Simulation summary

Compound & Space group & Method & Calculated VBM–CBM gap [eV] \\
\hline
K2InBiCl6 & R3 & DD-RSH-CAM & 4.07 \\